According to HSE06, K₂HgSnSe₄ [#121] has a calculated direct gap Eg,dir of 2.447 eV.
According to r²SCAN, the BaMg₂Sn₂ (100) surface [#129] (4.9 Å film) has an average nearest-neighbor distance of 2.991 Å, a vertical distance between the film's topmost and bottommost nuclei of 3.968 Å and a minimum nearest-neighbour distance of 2.798 Å.
At the r²SCAN level, ordered Cs₀.₅Na₀.₅CdSb [#164] shows an a-axis length of 4.879 Å and a unit-cell edge length c of 9.565 Å.
At the LDA level, the Ti₃Al₇ (110) surface [#12] (7.5 Å film) shows a vacuum work function of 4.13 eV.
At the LDA level, Zn on the Al site (Zn_Al) (next to 1 As and 3 P) in Ga₃Al₃P₅As [#3] (1 in 6) shows a calculated maximum gap around the Fermi energy of 1.160 eV and a calculated energy gap between occupied and unoccupied states of 0.000 eV.
According to r2SCAN+SOC, the MgAgCu (001) surface [#129] (10.0 Å film) has a vacuum work function of 4.06 eV.
At the r2SCAN+SOC level, a neutral Bi-on-Pt antisite (site 4 of 4) in Pt9Sn2Bi [P4/mmm] (24-atom cell) shows a DOS within ~0.4 eV of EF of 0.516 states/eV per atom.
At the optB86b-vdW level, Re on the Mn site (Re_Mn) in MnAu₂Al [#123] (1 in 8) (remark: not the ground state; doubtful: it includes the strain energy of another functional's geometry) shows a substitutional energy of 1.43 eV.
At the HSEsol level, Nb3W2Mo4 [P-3m1] shows a DOS within ~0.4 eV of EF of 0.415 states/eV per atom.
According to HSE06, the ordered Cd₀.₈Zn₀.₂Te (100) surface [#82] (10.1 Å film) has an average nearest-neighbor distance of 2.691 Å, a vertical distance between the film's topmost and bottommost nuclei of 9.628 Å and a minimum nearest-neighbour distance of 2.563 Å.
According to HSE06, Nb on the Ge site (Nb_Ge) in stannite copper zinc germanium sulfide (1 in 5) has an a-axis length of 5.341 Å, a unit-cell edge length c of 10.70 Å, a mean dopant-site bond length (CN = 4) of 2.345 Å and a per-atom volume change ΔV/V0 of 0.928 %.
At the MS0 level, a neutral S-on-Hf antisite in HfZrS3Te [P-3m1] (36-atom cell, from the pure elements) (remark: doubtful: it includes the strain energy of another functional's geometry) shows a formation enthalpy of 6.92 eV.
At the HSE06 level, Li on the Nb site (Li_Nb) in Nb₃Rh [#223] (1 in 24) shows a substitutional energy of 1.53 eV.
According to GGA-PBEsol, the ordered La₂AsTe₀.₅S₀.₅ (110) surface [#74] (9.2 Å film) (remark: doubtful) has a DOS within ~0.2 eV of EF of 0.357 states/eV per atom.
At the rev-vdW-DF2 level, Cd3HgO4 [Pmmm] shows a formation enthalpy of -0.95 eV atom⁻¹.
At the r²SCAN level, Ga on the Sn site (Ga_Sn) in SnGe₅SeTe₅ [#1] (1 in 4) (remark: doubtful) shows a substitutional energy of 0.28 eV.